Computed values

Within GFN1-xTB (tight binding), ordered Al0.5Ga0.5As (P-4m2, #115) (biaxially strained by -0.8% in the (001) plane) is found to have an energy relative to the unstrained cell of 0.739 meV/atom and a mean in-plane stress, positive in tension of -0.651 GPa.